DFT results

At the DFT-PBEsol level, the (11-20) surface of Si2CGe [P3m1] (8.6 Å film) shows a surface energy of 0.3 J/m2.